Calculations on Zr-for-Ru substitution in amorphous Ru50Ti50 (averaged over the different sites) with PBEsol on r²SCAN geometries (remark: the same calculation in r2SCAN missed its lab check; a learned potential made the glass; only 1 site gave a value; sites were chosen for an easy hop of the host's atom) yield a difference in vacancy-mediated diffusion activation energy from Ru self-diffusion, taken as barrier difference less vacancy binding energy of -0.51 eV.